PBEsol predicts that Pb2HfTiO6 (space group No. 123) (at 6 GPa) has a unit cell dimension a of 3.994 Å, a lattice parameter c of 7.906 Å, a volumetric mass density of 9.702 g cm⁻³, an average nearest-neighbor distance of 2.117 Å, a d_min(Pb–first shell) of 2.748 Å and a longest Pb bond length in the first coordination shell of 2.872 Å. r2SCAN predicts that CdMg2ZnTe4 (space group No. 8) has a unit cell dimension a of 16.78 Å, a b of 4.515 Å, a lattice parameter c of 7.827 Å, a volumetric mass density of 4.665 g cm⁻³, an average nearest-neighbor distance of 2.731 Å and a conventional unit-cell parameter β of 117.8 deg. PBE+U gives Eu2Cu4GeSi3 (space group No. 99) a unit cell dimension a of 4.173 Å and a lattice parameter c of 10.03 Å. r2SCAN+D3(BJ) predicts that Nb4S5Se3 (space group No. 156) (+3% biaxial strain in the (0001) plane) has a unit cell dimension a of 3.478 Å, a lattice parameter c of 24.57 Å, a volumetric mass density of 4.960 g cm⁻³, an average nearest-neighbor distance of 2.538 Å, a d_min(Nb–first shell) of 2.487 Å and a longest Nb bond length in the first coordination shell of 2.623 Å. Measurements on unstrained CsCl (halite type, Fm-3m) find a = 7.02 Å (high-temperature phase) and a density of 3.23 g/cm³ (high-temperature phase). PBEsol predicts that β-cesium chloride (+1% uniaxial strain along [111]) has a unit cell dimension a of 6.906 Å, a volumetric mass density of 3.396 g cm⁻³, an average nearest-neighbor distance of 3.453 Å, a d_min(Cs–first shell) of 3.453 Å, a longest Cs bond length in the first coordination shell of 3.453 Å and a ⟨ε⊥⟩ of -0.383 %. PBE gives AgCuZn2 (space group No. 123) (+4.5% uniaxial strain along [110]) a unit cell dimension a of 3.107 Å, a lattice parameter c of 6.129 Å, a volumetric mass density of 8.484 g cm⁻³, an average nearest-neighbor distance of 2.610 Å, a d_min(Zn–first shell) of 2.564 Å and a longest Zn bond length in the first coordination shell of 3.107 Å. As measured, SmCo4B4 (P42/n) has a = 7.037, c = 3.824 Å (298 K). PBE predicts that SmCo4B4 (space group No. 86) has a unit cell dimension a of 7.009 Å and a lattice parameter c of 3.798 Å. PBE predicts that MnFeNi6 (space group P4/mmm) (+2.4% uniaxial strain along [001]) has a unit cell dimension a of 4.986 Å, a lattice parameter c of 3.647 Å, a volumetric mass density of 8.478 g cm⁻³, an average nearest-neighbor distance of 2.482 Å, a d_min(Fe–first shell) of 2.493 Å and a longest Fe bond length in the first coordination shell of 2.525 Å.